crystal & symmetry & functional & result \\
\hline
Cs2HgGeSe4 & I-42m, #121 & DFT (PBEsol) & lowest optical phonon frequency at Γ (imaginary shown as negative) 34.51 cm⁻¹; direction-averaged optical dielectric constant 5.918; isotropically averaged refractive index n(λ → ∞) 2.433; ne − no 0.433 \\
Cs2HgBr & Cmcm & DFT (r2SCAN) & lattice parameter a 5.215 Å; lattice constant b 29.94 Å; unit-cell edge length c 5.238 Å; ρ 4.437 g/cm^3; average nearest-neighbor distance ⟨dNN⟩ 3.474 Å \\